We ran HSE06 hybrid DFT on ordered Sn0.125Si0.875 (Pmm2, #25) (at 2 GPa) (remark: doubtful: the step to a band edge, which was taken from another method's bands, may not hold here) and found that its theoretical lowest direct bandgap is 0.916 eV. We ran DFT (PBEsol) on ordered Ge0.75Si0.25 (P3m1, #156) (-1.5% biaxial strain in the (0001) plane) and found that its V/N is 22 Å3/atom. When CoNi (P2/m) is calculated with DFT (PBEsol), the formation enthalpy is 0.0 eV per atom. When rock-salt AgCl (+1.5% biaxial strain in the (110) plane) is calculated with PET-OMAD-S (machine-learned potential), the E_strained − E_unstrained is 1.069 meV atom⁻¹ and the average in-plane stress (tensile positive) is 0.569 GPa.